{"formula": "ruthenium–barium neutral-atom pair in isolation", "case": "lowest state found, a positive value means Ba is the positive end of the dipole", "xc": "scalar-relativistic r2SCAN", "dipole moment (0.35 Å apart) [D]": -4.64, "dipole moment (0.4 Å apart) [D]": -4.90, "dipole moment (0.45 Å apart) [D]": -4.37, "dipole moment (0.5 Å apart) [D]": -3.10, "dipole moment (0.6 Å apart) [D]": 0.82, "dipole moment (0.7 Å apart) [D]": 0.36}
{"formula": "Al on the Si site at the (112)[1-10] symmetric tilt grain boundary in C11b WSi2", "case": "1 solute atom per 0.82 nm²", "xc": "GGA-PBEsol", "remark": "not checked against measurements", "Rice-Wang change in the work of separation per solute atom (negative if embrittling) (solute at its most stable site on either fracture surface) [eV]": 0.34}